Computed values

Task: estimate the r2SCAN on HSE06 geometries result for a C–C defect pair (C_Si–C_O) in α-quartz SiO2 in P3221, no. 154 (charge +1, spin 1/2, about C1 symmetry, nucleus: O with 1 C at 1.28 Å and 1 Si at 1.70 Å, 2.31 Å from the atom with the most spin) (remark: in a test radical the isotropic part was over 25% off the all-electron value).
Answer: isotropic ¹⁷O hyperfine coupling a -27.9 MHz and axial ¹⁷O hyperfine coupling b (A∥ = a + 2b) -9.23 MHz

Q: What does DD-PBE0 on HSE06 geometries give for Mo on Hf's site in monoclinic HfO2 in P21/c (charge -1, spin 3/2, about C1 symmetry, nucleus: O with 2 Hf at 2.00 to 2.11 Å and 1 Mo at 2.02 Å, 2.02 Å from the atom with the most spin)?
A: The isotropic ¹⁷O hyperfine coupling a is 1.20 MHz, the axial ¹⁷O hyperfine coupling b (A∥ = a + 2b) is 1.86 MHz, the quadrupole coupling eQVzz/h of ¹⁷O is -1.48 MHz and the net spin on the atom (in its Voronoi cell) is 0.092 electrons.